Simulation summary

With r2SCAN+rVV10, we obtain for vanadium (V, which isn't a vacancy) on Ge's site in α-GeSe (Pnma) a V–Se nearest-neighbour bond length for charge 0 of 2.59 Å, a vanadium displacement from the lattice site in the 0 charge state of 0.80 Å, a V–Se nearest-neighbour bond length for charge -2 of 2.55 Å and a vanadium displacement from the lattice site in the -2 charge state of 0.93 Å.